Compound; Space group; Theory; Remark; Result
Mo3TiS8; P-6m2; r²SCAN+D3(BJ); -; "lattice constant a 3.204 Å; lattice constant c 24.45 Å; density 4.522 g/cm³; mean distance to the nearest neighbour 2.405 Å; shortest distance from Mo to its first shell of neighbours 2.408 Å; longest distance from Mo to its first shell of neighbours 2.408 Å"
Co6NbTi; P-6m2; DFT-PBEsol; doubtful; net moment 0.55 μB per atom